Calculated properties

Task: estimate the r²SCAN result for In8IrO8 (Fm-3m).
Answer: O 2p PDOS per atom integrated over occupied states 4.9 and occupied O 2p band centre relative to EF -3.60 eV

Task: estimate the r²SCAN result for the barium lanthanum silicide BaLa2Si6 (#191).
Answer: Ba 5p PDOS per atom integrated over occupied states 5.9, occupied Ba 5p band centre relative to EF -13.36 eV, La 5d PDOS per atom integrated over occupied states 2.3, occupied La 5d band centre relative to EF -2.41 eV, La 4f PDOS per atom integrated over occupied states 0.2 and occupied La 4f band centre relative to EF -1.24 eV

Q: What does r²SCAN give for the Sc-Ir-Sn compound Sc3Ir4Sn (#166)?
A: The Sc 3d PDOS per atom integrated over occupied states is 1.9, the occupied Sc 3d band centre relative to EF is -3.23 eV, the Ir 5d PDOS per atom integrated over occupied states is 8.1, the occupied Ir 5d band centre relative to EF is -3.27 eV, the Sn 5s PDOS per atom integrated over occupied states is 1.3 and the occupied Sn 5s band centre relative to EF is -9.18 eV.

Q: What does r²SCAN give for calcite-type aluminium orthoborate (#167)?
A: The Al 3p PDOS per atom integrated over occupied states is 0.7, the centroid of the occupied Al 3p PDOS (E_VBM = 0) is -4.59 eV, the B 2p PDOS per atom integrated over occupied states is 1.0, the centroid of the occupied B 2p PDOS (E_VBM = 0) is -5.04 eV, the O 2p PDOS per atom integrated over occupied states is 5.0 and the centroid of the occupied O 2p PDOS (E_VBM = 0) is -3.31 eV.